Cl on O's site in amorphous InGaZnO4 of low density (5.24 g/cm³), at an O site originally bonded to Ga at 1.82 Å, Ga at 1.89 Å, Zn at 2.03 Å by HSE06 (remark: a learned potential made the glass; not checked against measurements; one site in one model) => reaction energy of filling the O vacancy (negative if favourable) (from ½Cl2, charge 0 when empty and +1 when filled, Fermi level at the conduction band minimum) -2.80 eV, reaction energy of filling the O vacancy (negative if favourable) (from ½Cl2, charge +2 when empty and +1 when filled, Fermi level at the conduction band minimum) -2.31 eV